Q: What does HSE06 on r2SCAN geometries give for an O atom (bonded to 1 Ga and 2 Zn at 1.87 to 1.94 Å) in amorphous In-Ga-Zn oxide (In:Ga:Zn = 1:2:1) (defect-free, quenched sample 4) (remark: such values missed their lab check; a learned potential made the glass)?
A: The ¹⁷O quadrupole coupling constant (C_Q) is 3.34 MHz.

Q: What does r2SCAN give for an O atom (bonded to 2 In and 2 Ga; 3.11 Å from the defect) at an O vacancy (charge 0; the missing O was bonded to 2 In and 2 Ga; nearest metals Ga at 1.5 Å, Ga at 1.7 Å, In at 2.3 Å, In at 2.4 Å and Ga at 3.4 Å) in a-InGaZnO (In:Ga:Zn = 4:1:1) (remark: such values missed their lab check; a learned potential made the glass; the structure isn't a minimum in HSE06)?
A: The ¹⁷O quadrupole coupling constant (C_Q) is 1.58 MHz and the quadrupolar asymmetry parameter η$_{Q}$ is 0.28.

Q: What does r2SCAN give for an O atom (bonded to 3 In and 1 Zn; 3.17 Å from the defect) at an O vacancy holding one H (charge +1; as H on metal; the missing O was bonded to 3 In; nearest metals In at 2.0 Å, In at 2.2 Å, In at 2.3 Å, Ga at 3.2 Å and Zn at 3.6 Å) in low-density a-InGaZnO$_{4}$ (ρ = 4.75 g/cm³) (remark: such values missed their lab check; a learned potential made the glass)?
A: The ¹⁷O quadrupole coupling constant (C_Q) is 2.65 MHz and the quadrupolar asymmetry parameter η$_{Q}$ is 0.42.

Task: estimate the r2SCAN result for an O atom (bonded to 1 In and 2 Zn; to 2 In and 2 Zn without the defect; 2.00 Å from the defect) at interstitial H (charge -1; as a hydroxyl; nearest metals In at 2.5 Å, Zn at 2.7 Å, In at 2.8 Å, In at 2.8 Å and In at 3.1 Å) in amorphous In-Ga-Zn oxide (In:Ga:Zn = 2:1:3) (remark: such values missed their lab check; a learned potential made the glass; it may ionize in a larger cell; metals trap two of the electrons, and in HSE06 such forms are almost never as stable as charge +1; includes a lasting rearrangement of the glass).
Answer: ¹⁷O quadrupole coupling constant (C_Q) 4.39 MHz and quadrupolar asymmetry parameter η$_{Q}$ 0.79